DFT results

According to SCAN, HfV2TaN4 [No. 156] has a D(E) averaged from about 0.4 eV below to about 0.4 eV above E_F of 0.376 states/eV per atom.

At the DFT-PBEsol level, Fe2PtNi9 [No. 123] (ε_biax = +3% in the (100) plane) shows a D(E) averaged from about 0.4 eV below to about 0.4 eV above E_F of 1.108 states/eV per atom, a spin polarisation near the Fermi level of -51.80 %, a maximum local spin moment of 2.834 μ_B, an energy relative to the unstrained structure of 14.73 meV atom⁻¹ and an average in-plane stress (σ_xx + σ_yy)/2 (tensile > 0) of 6.699 GPa.

According to DFT-PBEsol, Sr2Cu3O4Br2 [No. 139] ([001] axis strained uniaxially by -1%) has a D(E) averaged from about 0.4 eV below to about 0.4 eV above E_F of 0.251 states/eV per atom, a spin polarisation near the Fermi level of 9.92 %, a maximum local spin moment of 0.460 μ_B, an energy relative to the unstrained structure of 0.312 meV atom⁻¹ and a longitudinal stress in uniaxial tension (+) or compression (−) of -0.403 GPa.

At the SCAN level, NaNb4O5F [No. 123] (ε_biax = +2% in the (001) plane, all other strains zero) shows a D(E) averaged from about 0.4 eV below to about 0.4 eV above E_F of 0.204 states/eV per atom.

According to DFT (LDA), WMo2N3 [C2/m] (+1.8% shear strain between [100] and [010]) has a D(E) averaged from about 0.4 eV below to about 0.4 eV above E_F of 0.467 states/eV per atom.

According to PBE+D3(BJ), Nb4S3Se5 [P3m1] (-3% biaxial strain in the (0001) plane) (remark: doubtful: the average over energy may be far from the value at the Fermi level itself, and can even change the other way) has a D(E) averaged from about 0.4 eV below to about 0.4 eV above E_F of 0.680 states/eV per atom.

According to DFT-PBE, Fe3PtPdNi [Amm2] (+1.6% uniaxial strain along [100]) has a D(E) averaged from about 0.4 eV below to about 0.4 eV above E_F of 0.809 states/eV per atom, a spin polarisation near the Fermi level of -54.96 %, a maximum local spin moment of 2.932 μ_B, an energy relative to the unstrained structure of 2.391 meV atom⁻¹ and a longitudinal stress in uniaxial tension (+) or compression (−) of 3.804 GPa.

According to SCAN, ordered MoSe0.5Te1.5 [No. 6] has a D(E) averaged from about 0.4 eV below to about 0.4 eV above E_F of 0.289 states/eV per atom.

According to WC, NiMn2Te4 [Fd-3m] (remark: doubtful) has a D(E) averaged from about 0.4 eV below to about 0.4 eV above E_F of 0.562 states/eV per atom, a spin polarisation near the Fermi level of 40.71 % and a maximum local spin moment of 3.518 μ_B.

At the rev-vdW-DF2 level, Sn4NbS2Se8 [P-3m1] (at 6 GPa) shows a D(E) averaged from about 0.4 eV below to about 0.4 eV above E_F of 0.208 states/eV per atom.

According to r2SCAN+D3(BJ), CaMg14Nb [No. 187] (ε_biax = -0.8% in the (0001) plane) has a D(E) averaged from about 0.4 eV below to about 0.4 eV above E_F of 0.559 states/eV per atom, an energy relative to the unstrained structure of 0.930 meV atom⁻¹ and an average in-plane stress (σ_xx + σ_yy)/2 (tensile > 0) of -0.886 GPa.

At the DFT (LDA) level, CoNi3Si8 [No. 221] (ε_biax = +1% in the (001) plane) (remark: doubtful) shows a D(E) averaged from about 0.4 eV below to about 0.4 eV above E_F of 0.197 states/eV per atom.

At the DFT-PBEsol level, Pb2SnSe3 [Pmmm] (at 1.5 GPa) shows a D(E) averaged from about 0.4 eV below to about 0.4 eV above E_F of 0.401 states/eV per atom.

At the DFT-PBE level, W3P [No. 121] shows a D(E) averaged from about 0.4 eV below to about 0.4 eV above E_F of 0.598 states/eV per atom.

According to DFT-PBE, Ag3CuIn8 [No. 21] ([100] axis strained uniaxially by -0.8%) has a D(E) averaged from about 0.4 eV below to about 0.4 eV above E_F of 0.403 states/eV per atom and a longitudinal stress in uniaxial tension (+) or compression (−) of -0.237 GPa.

At the rev-vdW-DF2 level, GeSi3C3Sn [No. 156] (at 3 GPa) shows a D(E) averaged from about 0.4 eV below to about 0.4 eV above E_F of 0.158 states/eV per atom.

According to DFT-PBEsol, Fe2CoPtNi8 [Amm2] has a D(E) averaged from about 0.4 eV below to about 0.4 eV above E_F of 1.071 states/eV per atom, a spin polarisation near the Fermi level of -51.07 % and a maximum local spin moment of 2.779 μ_B.

At the DFT-PBE level, Ta3Mo3C4 [No. 156] (ε_biax = +0.8% in the (0001) plane) shows a D(E) averaged from about 0.4 eV below to about 0.4 eV above E_F of 0.475 states/eV per atom, an energy relative to the unstrained structure of 2.212 meV atom⁻¹ and an average in-plane stress (σ_xx + σ_yy)/2 (tensile > 0) of 3.939 GPa.

According to DFT-PBEsol, Mo2CuNiAl8 [No. 123] (ε_biax = -3.6% in the (100) plane, all other strains zero) has a D(E) averaged from about 0.4 eV below to about 0.4 eV above E_F of 0.199 states/eV per atom, an energy relative to the unstrained structure of 43.36 meV atom⁻¹ and an average in-plane stress (σ_xx + σ_yy)/2 (tensile > 0) of -12.19 GPa.

At the DFT (r2SCAN) level, PdNi6Cu2Sn3 [No. 164] (at 1.5 GPa) shows a D(E) averaged from about 0.4 eV below to about 0.4 eV above E_F of 0.536 states/eV per atom.

At the PW91 level, MgCdMnO3 [No. 156] shows a D(E) averaged from about 0.4 eV below to about 0.4 eV above E_F of 0.087 states/eV per atom, a spin polarisation near the Fermi level of 64.44 % and a maximum local spin moment of 4.480 μ_B.

At the DFT-PBEsol level, Mo5TiN6 [P-3m1] shows a D(E) averaged from about 0.4 eV below to about 0.4 eV above E_F of 0.639 states/eV per atom.

According to DFT (LDA), tricobalt carbide [No. 62] ([100] axis strained uniaxially by -1.2%) has a D(E) averaged from about 0.4 eV below to about 0.4 eV above E_F of 1.052 states/eV per atom, a spin polarisation near the Fermi level of -53.57 % and a maximum local spin moment of 1.082 μ_B.

At the DFT-PBEsol level, Pd2In7Sn3 [P3m1] shows a D(E) averaged from about 0.4 eV below to about 0.4 eV above E_F of 0.456 states/eV per atom.